Simulation summary

compound, functional, remark, static relative permittivity
amorphous Si71K29 oxide, r²SCAN, a learned potential made the glass, 5.721
"amorphous germanium-silicon-antimony-selenium (29 at.% Ge, 13 at.% Si, 19 at.% Sb and 39 at.% Se)", r²SCAN, a learned potential made the glass, 15.433
amorphous Si80B20 oxide, r²SCAN, a learned potential made the glass, 3.715
amorphous Si81Al19 oxide, r²SCAN, a learned potential made the glass, 4.170